Calculated properties

Formula; Case; Theory; Remark; Apparent activation energy relative to the gas-phase reactant [eV]
elementary step Mo(C₆H₆)₂* → Mo(C₆H₆)* + C₆H₆* over Mo(321) in the presence of 10.8 preadsorbed NH species per nm²; cell cross-section 1.67 nm^2; r²SCAN+rVV10//rev-vdW-DF2; "the same calculation in rev-vdW-DF2 missed its lab check on clean surfaces' barriers; a lower path may have been missed"; 0.42
loss of one Cl atom from adsorbed RuCl₂(CO)₃ to the Ru(0001) surface, leaving RuCl(CO)₃* and Cl*, at a chlorine precoverage of 3.9 atoms per nm²; cell cross-section 1.02 nm^2; RPBE//rev-vdW-DF2; any barrier to entering the layer is left out; -1.33
reaction Ir(C2H4)2(Cp)* → Ir(C2H4)2* + (Cp)* on Ir(111) precovered with 1.9 (Cp) per nm²; cell cross-section 1.61 nm^2; optB88-vdW//rev-vdW-DF2; "the same calculation in rev-vdW-DF2 missed its lab check on clean surfaces' barriers; the layer has a lower arrangement that the search missed; the path may rise further; any barrier to entering the layer is left out; only an estimate, as no saddle converged"; -0.25
the reaction HCHO* → CH2* + O* on Rh(111) precovered with 1.3 hfac per nm²; 1.57 nm² cell, hfac: hexafluoroacetylacetonate; RPBE//rev-vdW-DF2; any barrier to entering the layer is left out; 0.77